Ni5O8 (space group C2/m), at T = 600 K / r2SCAN+U / median velocity of phonons carrying heat along the worst-conducting direction 2.5 km s⁻¹ / κ-weighted median phonon lifetime for transport along the least conductive direction 15 ps